| Crystal | Space group | Case | Method | Work function [eV] |
|---|---|---|---|---|
| Fe4Ni | Fmmm, #69 | (115)-oriented surface | DFT-r2SCAN | 4.86 |
| TaNiGe | Pnma, #62 | (210)-oriented surface, no spin | DFT-r2SCAN | 4.60 |
| MgZn | Pmma, #51 | (001)-oriented surface | DFT-r2SCAN | 3.67 |
| Hf3SnN | Cmcm, #63 | (010)-oriented surface | DFT (LDA) | 4.65 |
| Zr3Tc2Tl | P4/mmm, #123 | (001)-oriented surface | DFT-r2SCAN | 4.01 |
| C14 Ti2Ni3Si | - | (11-22)-oriented surface, no spin | DFT-PBEsol | 4.42 |
| Pr3CuSi2 | Pnma, #62 | (001)-oriented surface | DFT-r2SCAN | 3.30 |
| LuRh3B | Pm-3m, #221 | (221)-oriented surface | DFT-PBEsol | 4.37 |
| ruthenium diboride | Pmmn, #59 | (001)-oriented surface | DFT-PBEsol | 3.70 |
| ThWSi2 | Pnma, #62 | (101)-oriented surface | DFT (LDA) | 3.73 |
| VCrB4 | P6/mmm, #191 | (10-13)-oriented surface | DFT-r2SCAN | 4.77 |
| CeB4 | P4/mbm | (111) surface | r²SCAN+rVV10 | 2.82 |